First-principles data

PtPdNi2 (C2/m), -1% uniaxial strain along [100]; BLYP; total magnetic moment per atom 0.53 Bohr magnetons per atom